Calculated properties

At the r²SCAN level, Nb$_{15}$W (Cmmm, #65) shows a nearest neighbours (Nb–W) of 2.80 Å and a nearest neighbours (Nb–Nb) of 2.82 Å. According to r²SCAN, CoB (Pnma, #62) has a bulk modulus of 326 GPa. According to r²SCAN, Sc$_2$CoPt (P4/mmm, #123) has an interband ε2 (3 eV) of 13 and an interband ε2 (5 eV) of 11. At the r²SCAN level, Ba$_3$Sr$_3$InGa$_2$ (P-62m, #189) shows a states at the Fermi level of 0.50 per eV per atom. According to r2SCAN+rVV10 shifted to the HSE06 gap, C$_{16}$H$_{24}$N$_2$NiO$_{10}$S$_2$ (P-1, #2) has an onset of direct absorption at 1 per μm of 3.91 eV, a calculated onset above band gap of 0.03 eV, an onset of direct absorption at 10 per μm of 4.18 eV, a direct absorption at 589 nm of 0.00 per μm and an efficiency of an ideal solar cell 0.5 μm thick by direct absorption of 0.1 %. At the r²SCAN level, LaCoIr (C2/m, #12) shows a quadrupole coupling size (Co) of 33.4 MHz and a highest NQR line (Co) of 6.89 MHz. According to r2SCAN+rVV10, LiCd$_2$AlTe$_4$ (I-4, #82) has an electrons per atom (filled shells, Cd 4d) of 10, a band centre from the valence band top (filled shells, Cd 4d) of -8.11 eV, an electrons per atom (filled shells, Al 3p) of 1.8, an electrons per atom (filled shells, Te 5s) of 1.8, a band centre from the valence band top (filled shells, Te 5s) of -10.56 eV and an electrons per atom (filled shells, Te 5p) of 4.9. According to r2SCAN+rVV10 shifted to the HSE06 gap, Ag$_3$BrCl$_2$ (Cc, #9) has a refractive index at 589 nm (at 5° from c) of 2.19, a refractive index at 589 nm (along b) of 2.22 and a refractive index at 589 nm (nearly perpendicular to the bc plane) of 2.22. According to r²SCAN, Pd$_5$GaTe (P4/mmm, #123) has a nearest neighbours (Pd–Te) of 2.70 Å, a nearest neighbours (Pd–Ga) of 2.72 Å and a nearest neighbours (Pd–Pd) of 2.72 Å. According to r²SCAN, Hf$_2$Pd$_3$Zn$_2$ (C2/m, #12) has a states at the Fermi level of 0.41 per eV per atom. According to r2SCAN+rVV10, BaSrCa2S4 (Imma) has a gap slope with pressure of -41.9 meV/GPa, a calculated gap slope with log volume of 2.33 eV, a calculated least direct gap slope with log volume of 2.33 eV and a hydrostatic bulk modulus of 55.7 GPa. According to r²SCAN, LaY$_2$Si$_6$ (P6/mmm, #191) has a permittivity at 633 nm (ε1) of -16 and a permittivity at 633 nm (ε2) of 19. According to r2SCAN+rVV10, RbLiPbI$_4$ (P2$_1$/m, #11) has a calculated least direct gap with spin-orbit coupling of 2.36 eV. At the r²SCAN level, Mg2Pt2ZnSi (Ibam) shows an interband ε2 (0.5 eV) of 74, an interband ε2 (0.75 eV) of 53, an interband ε2 (1 eV) of 40, an interband ε2 (1.25 eV) of 36, an interband ε2 (1.5 eV) of 26 and an interband ε2 (2 eV) of 19. At the r²SCAN level, Sc2Mo4Al3C3 (Cmcm) shows an electrons per atom (filled shells, C 2p) of 3.1 and a band centre from the Fermi level (filled shells, C 2p) of -4.66 eV. According to r²SCAN, Li$_3$BaReN$_3$ (R-3, #148) has a field gradient Vzz (Li) of 0.108 ×10²¹ V/m², a field gradient's asymmetry (Li) of 0.92, a quadrupole coupling size (Li) of 0.104 MHz, a highest NQR line (Li) of 0.059 MHz, a field gradient Vzz (Ba) of -14.9 ×10²¹ V/m² and a field gradient's asymmetry (Ba) of 0.00. At the HSE level, C$_{10}$H$_{11}$NO$_4$ (P-1, #2) shows a calculated band gap of 3.78 eV. At the r2SCAN+rVV10 level, NaBiSnCl$_6$ (P-31c, #163) shows a formation energy of -1.41 eV/atom. At the r2SCAN+rVV10 level, Rb$_3$CeNp$_2$S$_6$ (C2/m, #12) shows a nearest neighbours (Np–S) of 2.84 Å, a nearest neighbours (Ce–S) of 2.87 Å and a nearest neighbours (Rb–S) of 3.32 Å. At the r²SCAN level, YRuIrB$_2$ (I-4m2, #119) shows a bulk modulus of 132 GPa. At the r2SCAN+rVV10 level, Rb$_2$GeS$_3$ (C2/m, #12) shows a field gradient Vzz (Ge) of -9.33 ×10²¹ V/m², a field gradient's asymmetry (Ge) of 0.78, a quadrupole coupling size (Ge) of 44.2 MHz and a highest NQR line (Ge) of 6.99 MHz. At the r2SCAN+rVV10 level, Ca$_{12}$Bi$_4$N$_3$Se (Im-3m, #229) shows an electrons per atom (filled shells, Bi 6s) of 1.8, a band centre from the Fermi level (filled shells, Bi 6s) of -11.70 eV, an electrons per atom (filled shells, Bi 6p) of 4.9, a band centre from the Fermi level (filled shells, Bi 6p) of -3.19 eV, an electrons per atom (filled shells, N 2p) of 4.9 and a band centre from the Fermi level (filled shells, N 2p) of -3.40 eV. At the r²SCAN level, RbNi$_2$Se$_3$ (R-3m, #166) shows a volume of 24.2 Å³/atom. According to r²SCAN, CaPd$_2$Zn$_2$ (I4/mmm, #139) has a formation energy of -0.60 eV/atom.